- La1 Na1 Pb1 Se1 Te2 (space group Cmcm): DFT-LDA E_f -0.94 eV/atom